Task: estimate the DFT-r2SCAN result for NiSi2 in Fm-3m (fluorite-type structure, in shear on (001) along [100], other stresses relaxed).
Answer: strain normal to the plane (at 1.4% shear strain) 0.1 %, strain normal to the plane (at 3.5% shear strain) 0.3 %, strain normal to the plane (at 7% shear strain) 1.1 %, strain normal to the plane (at 10.5% shear strain) 1.8 %, strain normal to the plane (at 14% shear strain) 2.2 % and strain normal to the plane (at 17.5% shear strain) 2.2 %

Q: What does transition-state theory on RPBE//r2SCAN+rVV10 give for the reaction O-La(iPrCp)2* + H2O → O-La(iPrCp)(OH)* + iPrCpH (co-reactant's ligand exchange; following O-H* + La(iPrCp)3 → O-La(iPrCp)2* + iPrCpH; the grafted La is bonded to one O and two OH of the surface) on hydroxylated hexagonal La2O3(0001), with 10.0 OH per nm² (1.20 nm² cell) (remark: r2SCAN+rVV10 missed its lab check on barriers; the barrier may be largely the molecule's release from another site)?
A: The log10 of the rate of crossing the barrier in s⁻¹ (from the gas at 1 Torr, per free site, 100 °C) is -2.5, the log10 of the rate of crossing the barrier in s⁻¹ (from the gas at 1 Torr, per free site, 200 °C) is -1.4, the log10 of the rate of crossing the barrier in s⁻¹ (from the gas at 1 Torr, per free site, 300 °C) is -0.8 and the log10 of the rate of crossing the barrier in s⁻¹ (from the gas at 1 Torr, per free site, 400 °C) is -0.3.

Task: estimate the DFT-r2SCAN result for Fe incorporated on the Al sublattice in ordered Ga0.25Al0.75P in #215 (an ordered alloy).
Answer: Bader charge of the Fe atom (defect charge 0) 0.95 e and Bader charge of the Fe atom (defect charge -1) 0.81 e

Task: estimate the DFT-r2SCAN result for a Zn atom (bonded to 3 O and 1 H; to 4 O without the defect; 2.12 Å from the defect) at an O vacancy holding one H (charge +1; as H on metal; the missing O was bonded to 1 Ga and 3 Zn; nearest metals Ga at 1.7 Å, Zn at 2.2 Å, Zn at 2.3 Å, Zn at 2.6 Å and Zn at 3.4 Å) in a-GaZnO (Ga:Zn = 1:2) (remark: not checked against measurements; a learned potential made the glass; without the cell's charged background, about 0.2 eV higher per unit of positive charge; with the core hole its sign may differ).
Answer: initial-state Zn 1s binding-energy shift (relative to its element's mean in the defect-free film) 0.20 eV and initial-state Zn 1s binding-energy shift (relative to the same atom without the defect) 0.76 eV

Q: What does DFT-r2SCAN give for boron nitride in #186 (wurtzite structure, in shear on (0001) along [2-1-10], other stresses relaxed)?
A: The strain energy (at 21% shear strain) is 265.9 meV/atom, the strain energy (at 24.5% shear strain) is 352.9 meV/atom, the strain energy (at 28% shear strain) is 448.0 meV/atom and the strain energy (at 28.4% shear strain) is 460.7 meV/atom.

Q: What does LAK on r2SCAN geometries give for an O atom (bonded to 1 In and 3 Zn at 1.91 to 2.19 Å) in a-InZnO (In:Zn = 1:3) (defect-free, quenched sample 6) (remark: such values missed their lab check; a learned potential made the glass)?
A: The quadrupole coupling C_Q of ¹⁷O is 2.02 MHz.

Q: What does RPBE + transition-state theory with a kT/h prefactor give for a Ge dangling bond (backed by two Si and one Ge) near the interface of SiO2 on relaxed Si0.5Ge0.5(001) (0.5 Å into the Si0.5Ge0.5 from interface 2, total charge 0, reaction: Ge-H → H in one of that atom's back bonds) (remark: one path at one site in one model; the same calculation in HSE06 missed its lab check)?
A: The log10 of the zero-point-corrected forward rate per second (at 125 °C) is -2.8 and the log10 of the zero-point-corrected forward rate per second (at 400 °C) is 3.9.

Q: What does r2SCAN+rVV10 give for the band of the symmetric N-H stretch of weakly hydrogen-bonded NH2 bonded to Si (one mode per cell) at the reacting site after the step N-H* + N-Hf(NH2)3* → (N)2Hf(NH2)2* + NH3 (earlier: HfCl4 binds at N-H and loses Cl as HCl, then NH3 replaces the grafted group's Cl with NH2, releasing HCl (three times)) on β-Si3N4(0001) with 6.0 NH2/nm² and 6.0 NH/nm² (1.5 nm² cell) (remark: the product may have lower forms)?
A: The mean length of the stretching bonds is 1.010 Å, the Cartesian force constant between the bond's two atoms (along the bond) is 42.3 eV/Å² and the hydrogen-bond length from H to N is 2.33 Å.

Task: estimate the PBE0-D3(BJ) on r2SCAN+rVV10 geometries result for the reaction Si-H + H2S → Si-SH + H2 of one molecule with one Si-H bond in amorphous Si40C44H60 (SiC:H, [H] = 42 at.%) (at one 1.5 Å bond picked for a low transition state, with the attacked Si bonded to 1 H and 3 C, and the leaving H to 1 Si) (remark: the glass is a bond-switching model).
Answer: calculated gap of the cell at Γ (before the molecule comes) 4.32 eV, calculated gap of the cell at Γ (with the molecule beside it, before it reacts) 4.34 eV, calculated gap of the cell at Γ (at the transition state) 4.22 eV and calculated gap of the cell at Γ (in the product) 4.34 eV

Q: What does r2SCAN with half a core hole give for an O atom (neighbours Ga at 1.80 Å (which has 4 O), Ga at 1.81 Å (4 O); 1.99 Å from the defect) at an O vacancy (charge 0; the missing O was bonded to 2 In and 1 Ga; nearest metals In at 1.7 Å, In at 1.7 Å, Ga at 2.6 Å, Ga at 3.1 Å and Ga at 3.3 Å) in a-InGaO (In:Ga = 2:1) (1 eV broadening, energy scale calibrated to ZnO's measured peak) (remark: such values missed their lab check; a learned potential made the glass; it may ionize in a larger cell)?
A: The onset of the O K-edge absorption (where the cross-section reaches 0.25 Mb) is 531.85 eV, the centroid of the O K-edge absorption (over 528 to 548 eV) is 538.87 eV, the peak energy of the O K-edge absorption (1st of 3 peaks) is 534.7 eV, the peak energy of the O K-edge absorption (2nd of 3 peaks) is 537.3 eV and the peak energy of the O K-edge absorption (3rd of 3 peaks) is 544.5 eV.

Q: What does RPBE ΔSCF on r2SCAN+rVV10 geometries give for a C atom (bonded to H, 2 C and Ru; one of 4 alike) of intact adsorbed (2,4-dimethylpentadienyl)(ethylcyclopentadienyl)ruthenium on Mo(110) (clean surface) (coverage 0.89 per nm²) (remark: not checked against measurements; partly dissociated, with a bond stretched by over 18%; a charge-transfer final state, so the main line may lie higher)?
A: The core-level C 1s binding-energy shift (relative to C bonded to H, 2 C and Ru in gaseous Ru(EtCp)(dmpd), a mean over 4 such atoms, after adding the adsorbate-free surface's work function) is -0.72 eV.

Q: What does r2SCAN-D4//ωB97X-D3(BJ) give for the gas-phase oxidative addition of SiH2Cl2 to IrH(CO)3 to form IrH(SiH2Cl)Cl(CO)3 (remark: the same calculation in ωB97M-V missed its lab check on transition metals' reaction enthalpies)?
A: The reaction enthalpy at 298 K is -34.6 kJ/mol.

Task: estimate the LAK on r2SCAN geometries result for Zr-substituted α-Ga2O3 (R-3c, 1.56% Zr on the Ga site, 6.5×10²⁰ cm⁻³) (periodic array of neutral dopants, at the undoped r2SCAN lattice, no spin-orbit coupling) (remark: the same calculation in HSE06 missed its lab check).
Answer: optical effective mass along c (undoped host with as many electrons in rigid bands) 0.389 m_e and optical effective mass perpendicular to c (undoped host with as many electrons in rigid bands) 0.371 m_e

Q: What does rev-vdW-DF2 give for the band of the antisymmetric Ge-H stretch of GeH3 bonded to Si (4 modes per cell) at the reacting site after the step Ge2H6(g) → GeH3* + GeH3* (at two neighbouring top atoms (bare Si and bare Si)) on Si(111) with adsorbed H covering the rest of the surface (1.2 nm² cell) (remark: not checked against measurements; the product may have lower forms)?
A: The infrared intensity (per cell, field normal to the surface) is 1.6 km/mol.

Q: What does r2SCAN+rVV10//rev-vdW-DF2 give for the reaction Al(CH3CH(CH2)CH3)(CH3)* → Al(CH3CH(CH2)CH3)* + CH3* on Al-terminated D023-ZrAl3(110) (remark: this method puts whole depositions too far uphill)?
A: The reaction energy (each species adsorbed separately) is 0.01 eV.

Q: What does DFT-HSE06 give for interstitial O in amorphous In-Ga oxide (In:Ga = 1:5) (at a site where it rests at charge 0 as a peroxide ion, with O bonded to Ga at 1.86 Å, Ga at 2.35 Å, and O bonded to Ga at 2.04 Å, Ga at 2.19 Å, In at 2.32 Å) (remark: a learned potential made the glass; not checked against measurements, and a related check on crystals missed; a single hole may be bound too weakly; one site in one model; includes a lasting rearrangement of the glass)?
A: The effective correlation energy U is -0.89 eV.